*CH3C(CH3)N → *CH3C(CH2)N + *H on TaSi2(10-12) (Si-terminated) by harmonic transition-state theory on r2SCAN+rVV10//rev-vdW-DF2 (remark: the same calculation in rev-vdW-DF2 missed its lab check on barriers) → 200 °C forward rate constant, log10(k/s⁻¹) 0.7, 300 °C forward rate constant, log10(k/s⁻¹) 2.7, 400 °C forward rate constant, log10(k/s⁻¹) 4.1
reaction Rh(CH2CHCHCH2)(Cp)* → Rh(CH2CHCHCH2)* + (Cp)* on Rh(111) by harmonic transition-state theory on optB88-vdW//rev-vdW-DF2 (remark: the same calculation in rev-vdW-DF2 missed its lab check on barriers; the saddle has no imaginary mode on a rigid slab) → 200 °C forward rate constant, log10(k/s⁻¹) 12.5, 300 °C forward rate constant, log10(k/s⁻¹) 12.5, 400 °C forward rate constant, log10(k/s⁻¹) 12.4, log10(k_rev/s⁻¹) at 300 °C, per site at unit coverages 7.5, log10 of the reaction probability per incident gas molecule at 300 °C 0.0
bond scission of adsorbed CH2C that gives CHC* and H* on ruthenium (10-11) by harmonic transition-state theory on rev-vdW-DF2 (remark: this method missed its lab check on barriers) → 200 °C forward rate constant, log10(k/s⁻¹) 10.2, 300 °C forward rate constant, log10(k/s⁻¹) 10.7, 400 °C forward rate constant, log10(k/s⁻¹) 11.1, log10(k_rev/s⁻¹) at 300 °C, per site at unit coverages 6.9
the reaction Mo((CH3)3CN)2Cl* → Mo((CH3)3CN)Cl* + (CH3)3CN* on Mo(110) by harmonic transition-state theory on rev-vdW-DF2 (remark: this method missed its lab check on barriers; the saddle has no imaginary mode on a rigid slab) → 200 °C forward rate constant, log10(k/s⁻¹) 10.1, 300 °C forward rate constant, log10(k/s⁻¹) 10.4, 400 °C forward rate constant, log10(k/s⁻¹) 10.6, log10(k_rev/s⁻¹) at 300 °C, per site at unit coverages 0.7